| crystal | symmetry | system | method | peak relaxation-time-normalized power factor at 300 K [×10¹⁰ W/(m K² s)] | peak relaxation-time-normalized power factor at 600 K [×10¹⁰ W/(m K² s)] | peak relaxation-time-normalized power factor at 900 K [×10¹⁰ W/(m K² s)] |
|---|---|---|---|---|---|---|
| PbZnF6 | R-3 | p-type transport | r²SCAN+SOC | 36 | 49 | 48 |